DFT results

compound & space group & system & functional & calculated VBM–CBM gap [eV] & experiment \\
\hline
IrWO5 & Amm2, no. 38 & - & GGA-PBEsol & 0.00 & - \\
SrCa2SSe2 & Immm & - & HSE & 3.04 & - \\
WRu & R3, no. 146 & lattice parameters set to WMo values & HSE & 0.00 & unstrained WRu (phase not stated): band gap = 0 eV (a metal, no gap) \\
ordered Sn0.125Ge0.75Si0.125 & P3m1, no. 156 & - & HISS & 0.29 & - \\